[DFT (PBEsol)] Fe₂Mn₄GeSi [P-4m2], at 4 GPa (remark: doubtful): volume = 10.7 Å³ per atom